According to r2SCAN+rVV10, CsI3Nb [P-6m2, #187] has a volume per atom of 38.6 Å3/atom.
At the r2SCAN+rVV10 level, thoreaulite (O6SnTa2) shows a volumetric mass density of 8.31 g/cm3, an energy relative to competing phases of -31 meV/atom and a cohesive energy Ec of 6.93 eV/atom.
According to r2SCAN, CaWMoO7 [P1] has an E_form of -2.52 eV/atom.
At the r2SCAN level, CoMgSi [P4/nmm, #129] shows a bulk modulus B of 112 GPa.